Pd-Ni compound PdNi4, (110)-oriented slab, slab thickness ca. 8 Å, Miller indices {210} in the underlying cubic lattice, Pt substitution at the outermost Ni positions / HSE06 / E_vac − EF 4.8 eV
tin platinum germanide SnPtGe in #216, (110) surface plane, slab thickness = 6.6 Å / r²SCAN+SOC / E_vac − EF 4.6 eV
(110)-oriented Heusler ScPd2In surface, slab thickness = 9.2 Å / PBEsol / E_vac − EF 4.1 eV
La2GeI2, Se_I center in a sheet, site fraction 1/14 / PBEsol (remark: doubtful) / E_vac − EF 4.8 eV
Ru-Al compound Ru2Al3 in #139, (101) surface plane, slab thickness = 12.0 Å / LDA / E_vac − EF 4.3 eV
Au-Zn-Ga compound Au5Zn2Ga2, (001)-oriented slab, roughly 10 angstroms thick, using the ordered phase's crystallographic axes / HSE06 / E_vac − EF 4.3 eV
InGaSTe, Hg_Ga center in a sheet, site fraction 1/9 / LDA (remark: doubtful) / E_vac − EF 5.7 eV
PtPd2Au in C2/m, (11-20) surface, 8.3 Å film / HSE06 / E_vac − EF 5.1 eV
Mg-Zr compound Mg3Zr4 in #176, (0001) surface plane, slab thickness = 7.5 Å / mBEEF / E_vac − EF 4.0 eV
YCo4Sn6 in I-42m, (001) surface, 9.3 Å film / OFR2 / E_vac − EF 4.6 eV
Zr-Nb-In compound Zr2NbIn, (110)-oriented slab, about 12 Å thick, with lead in place of the outermost indium / PBEsol / E_vac − EF 4.3 eV
Ir-Pt compound Ir4Pt5 in #139, (100) surface plane, slab thickness = 12.4 Å / r2SCAN / E_vac − EF 5.1 eV